Computed values

According to r2SCAN+rVV10, Nb2Se5 (R-3m) has a volumetric mass density of 6.24 g/cm3, an energy above the convex hull of competing phases of 236 meV per atom, a cohesive energy (E_coh) of 4.52 eV/atom and a DOS at EF of 0.57 per eV per atom.
According to r2SCAN+U, CuCoB2O5 (P-1) has a heat of formation of -1.91 eV/atom.
At the DFT-r2SCAN level, BaCuGaP2 (Cccm) shows a mean atomic volume of 20.7 Å³/atom.
According to r2SCAN+U, CuPtO2 (I4122) has a volumetric mass density of 10.19 g/cm3 and an energy above the convex hull of competing phases of -39 meV per atom.
According to r2SCAN+rVV10, Sc3AsO6 (P21/c) has a heat of formation of -3.23 eV/atom.
According to DFT-r2SCAN, YScO2(O2) (P-1) has a mean atomic volume of 11.7 Å³/atom.
According to r2SCAN+rVV10, Cs12GaGe4NbS18 (Cm) has a heat of formation of -1.23 eV/atom.
At the DFT-r2SCAN level, TiIn2Ge (P63/mmc) shows a magnetic moment of 0.36 Bohr magnetons per atom.